Calculated properties

Ag6Ge2S9Si (space group Cc) | r2SCAN+rVV10 | D_calc: 4.94 g/cm3 | energy relative to competing phases: 1 meV atom⁻¹ | crystal binding energy relative to isolated atoms: 3.66 eV atom⁻¹
AgNi17Se4Sn4 (space group P4mm) | r2SCAN meta-GGA | D_calc: 8.64 g/cm3 | energy relative to competing phases: 39 meV atom⁻¹ | crystal binding energy relative to isolated atoms: 4.22 eV atom⁻¹ | electronic DOS g(EF): 0.46 per eV per atom
Lu3NSe3 (space group Pnma) | a learned potential, on a structure that the potential relaxed and DFT didn't | mean atomic volume of the structure optimised with a machine-learned potential and not with DFT: 21.55 A^3/atom | energy of formation ΔEf from a machine-learned interatomic potential at the geometry optimized with that potential rather than DFT: -2.057 eV atom⁻¹ | MLP-predicted formation energy with respect to competing phases for a structure relaxed by the MLP only, without DFT: 50 meV atom⁻¹
C3ScZr3 (space group C2/m) | r2SCAN+rVV10 | volume: 14.9 A^3/atom
Cs4Li3MgBiTe3 (space group C2/m) | HSE06+D3 | enthalpy of formation: -1.08 eV atom⁻¹
NbP8Ta6V (space group Pmm2) | DFT (PBEsol) | enthalpy of formation: -1.02 eV atom⁻¹
Hf2Ru5Ga2 (space group P-3m1), (11-20) surface | r2SCAN meta-GGA (remark: on (11−20), next to Hf and Ru) | r2SCAN N2* dissociation barrier: 0.89 eV | EFS(N2 dissociation, adjacent fragments, r²SCAN): -2.32 eV
CMn2 (space group Pnnm), (111) slab | r2SCAN meta-GGA | surface energy σ: 2.09 J/m^2
O6ScTi2V (space group R3) | r2SCAN meta-GGA | net magnetic moment μ: 0.00 μ_B/atom
trippkeite (copper(II) metaarsenite) | a learned potential, on slabs that it relaxed and DFT didn't | weighted surface energy ⟨γ⟩ from the Wulff construction (slabs optimised with an ML potential, not with DFT): 0.34 J/m^2 | area fraction of the dominant facet family in the Wulff shape (MLIP-relaxed slabs, no DFT relaxation): 61 % | Wulff shape flatness (MLIP-relaxed slabs, no DFT relaxation): 1 | equilibrium morphology elongation (slabs optimised with an ML potential, not with DFT): 2.75 | ECS sphericity from MLFF-relaxed slabs without DFT relaxation: 0.80
In5Pt3 (space group C2/m) | r2SCAN meta-GGA | computed energy band gap: 0.00 eV
ZrC8 (space group P6/mmm) | r2SCAN meta-GGA | volume: 9.7 A^3/atom